DFT results

crystal, space group, method, direct absorption onset at α = 1 μm⁻¹ [eV], computed energy difference ΔE (absorption onset minus band gap) [eV], direct absorption onset at α = 10 μm⁻¹ [eV], direct absorption coefficient at 589 nm [per μm], ideal solar conversion efficiency of a 0.5 micron thick PV cell without phonon-assisted absorption [%]
RbCaMnBr₅, C2/c, r²SCAN+U+rVV10 shifted to the HSE06 gap, 5.31, 0.09, 5.62, 0.00, 0.0